First-principles data

r²SCAN run on tetragonal Co2NiZnC [P4/mmm] (remark: With all its spins parallel, the crystal lies 30 meV per spin above this order in r2SCAN, which is far more than in the model. So its spins don't follow the model, and none of these values can be relied on) finished: asymptotic Curie temperature = 937 K
r²SCAN run on cubic SnV4S8 [F-43m] (remark: With all its spins parallel, the crystal lies 45 meV per spin above this order in r2SCAN, which is far more than in the model. So its spins don't follow the model, and none of these values can be relied on) finished: asymptotic Curie temperature = 307 K
r²SCAN run on tetragonal VNi2Pt [I-4m2] (remark: The state that began with all its spins parallel has lost its moments, and lies 7.0 meV per spin above this order in r2SCAN, which is far less than parallel spins do in the model. So its spins don't follow the model, and none of these values can be relied on) finished: asymptotic Curie temperature = 40 K
r²SCAN run on HfMoMn [Imma] finished: asymptotic Curie temperature = -19 K
r2SCAN+U run on hexagonal ordered EuI0.5Br1.5 [P6_3mc] finished: asymptotic Curie temperature = 3.9 K
r2SCAN+U run on trigonal Eu2H3Br [P-3m1] finished: asymptotic Curie temperature = 17 K
r²SCAN run on cubic La12Co6Bi [Im-3] finished: asymptotic Curie temperature = 124 K
r²SCAN run on Co8RhS8 [Fm-3m] (remark: The state that began with all its spins parallel has lost its moments, and lies 2.2 meV per spin above this order in r2SCAN, which is far less than parallel spins do in the model. So its spins don't follow the model, and none of these values can be relied on) finished: asymptotic Curie temperature = -366 K